Computed values

r²SCAN with HSE06 band edges run on Mg2CdS3 (Fdd2, orthorhombic), Mg(Cd) defect finished: number of singly occupied orbitals in the +1 charge state = 1, number of singly occupied orbitals in the 0 charge state = 0.00
r²SCAN with HSE06 band edges run on Ga2AlN3 (Imm2, orthorhombic), Mg(Al) defect (remark: further charges may be stable) finished: number of singly occupied orbitals in the 0 charge state = 1, number of singly occupied orbitals in the -1 charge state = 0.00
r²SCAN with HSE06 band edges run on AgAlP2S6 (Fdd2, orthorhombic), N(S) defect, 16b position, fractional coordinates 0.02, 0.24, 0.5 finished: number of singly occupied orbitals in the +1 charge state = 0.00, number of singly occupied orbitals in the 0 charge state = 1, number of singly occupied orbitals in the -1 charge state = 0.00
r²SCAN with HSE06 band edges run on hexagonal gallium sesquisulfide, S(i) defect finished: number of singly occupied orbitals in the +2 charge state = 0.00, number of singly occupied orbitals in the +1 charge state = 1, number of singly occupied orbitals in the 0 charge state = 0.00, number of singly occupied orbitals in the -2 charge state = 0.00
r²SCAN+rVV10 with HSE06 band edges run on Rb2SrThS4 (P2/m), Rb on Sr's site (remark: further charges may be stable) finished: number of singly occupied orbitals in the 0 charge state = 1, number of singly occupied orbitals in the -1 charge state = 0.00
r²SCAN+rVV10 with HSE06 band edges run on HgCd3Te4 (P-43m), Te on Hg's site finished: number of singly occupied orbitals in the +2 charge state = 0.00, number of singly occupied orbitals in the +1 charge state = 1, number of singly occupied orbitals in the 0 charge state = 0.00
r²SCAN with HSE06 band edges run on kappa-aluminum oxide, Be(Al) defect, site 4a: 0.18 0.35 0.2 (remark: further charges may be stable) finished: number of singly occupied orbitals in the 0 charge state = 1, number of singly occupied orbitals in the -1 charge state = 0.00
r²SCAN with HSE06 band edges run on Y3CuO6 (P-1, triclinic), N(O) defect, Wyckoff site 2i, x = 0.15, y = 0.29, z = 0.39 finished: number of singly occupied orbitals in the +3 charge state = 0.00, number of singly occupied orbitals in the +2 charge state = 1, number of singly occupied orbitals in the +1 charge state = 0.00, number of singly occupied orbitals in the 0 charge state = 1, number of singly occupied orbitals in the -1 charge state = 0.00
r²SCAN with HSE06 band edges run on Ca3Al2N4 (C2/c, monoclinic), Al(i) defect finished: number of singly occupied orbitals in the +3 charge state = 0.00, number of singly occupied orbitals in the +1 charge state = 0.00, number of singly occupied orbitals in the 0 charge state = 1, number of singly occupied orbitals in the -1 charge state = 0.00
r²SCAN with HSE06 band edges run on Ag2Ga2SeS3 (C2, monoclinic), V(Se) defect finished: number of singly occupied orbitals in the +2 charge state = 0.00, number of singly occupied orbitals in the 0 charge state = 0.00, number of singly occupied orbitals in the -1 charge state = 1, number of singly occupied orbitals in the -2 charge state = 0.00
r²SCAN with HSE06 band edges run on β-dipotassium carbonate (C2/c, monoclinic), V(O) defect, 8f site at (0.17, 0.4, 0.69) (remark: further charges may be stable) finished: number of singly occupied orbitals in the +2 charge state = 0.00, number of singly occupied orbitals in the +1 charge state = 1, number of singly occupied orbitals in the 0 charge state = 0.00
r²SCAN with HSE06 band edges run on InGa2N3 (Cmc2_1, orthorhombic), Ga(i) defect finished: number of singly occupied orbitals in the +3 charge state = 0.00, number of singly occupied orbitals in the +2 charge state = 1, number of singly occupied orbitals in the +1 charge state = 0.00
r²SCAN with HSE06 band edges run on Ba2TiO4 (P21/c), N on O's site, site 4e at 0.28 0.01 0.57 (remark: further charges may be stable) finished: number of singly occupied orbitals in the +3 charge state = 0.00, number of singly occupied orbitals in the +2 charge state = 1, number of singly occupied orbitals in the +1 charge state = 0.00, number of singly occupied orbitals in the 0 charge state = 1, number of singly occupied orbitals in the -1 charge state = 0.00
r²SCAN with HSE06 band edges run on ZnGaAsS (R3m, rhombohedral), V(Zn) defect (remark: further charges may be stable) finished: number of singly occupied orbitals in the -1 charge state = 1, number of singly occupied orbitals in the -2 charge state = 0.00
r²SCAN with HSE06 band edges run on BaSi2O5 (barium disilicate) (Pnma, orthorhombic), C(O) defect, multiplicity 4, Wyckoff letter c, fractional position 0.34, 0.25, 0.04 (remark: further charges may be stable) finished: number of singly occupied orbitals in the +2 charge state = 0.00, number of singly occupied orbitals in the 0 charge state = 2, number of singly occupied orbitals in the -1 charge state = 1, number of singly occupied orbitals in the -2 charge state = 0.00
r²SCAN with HSE06 band edges run on BaSbO2Cl (Cmcm, orthorhombic), Sn(Sb) defect finished: number of singly occupied orbitals in the +1 charge state = 0.00, number of singly occupied orbitals in the 0 charge state = 1, number of singly occupied orbitals in the -1 charge state = 0.00